Calculated properties

Q: What does r²SCAN-D4//ωB97X-D3(BJ) give for the gas-phase ion-pair dissociation e⁻ + SnClBr<sub>2</sub> → SnClBr⁺ + Br⁻ + e⁻ (remark: not checked against measurements)?
A: The thermochemical reaction threshold ΔE(0 K) is 7.84 eV.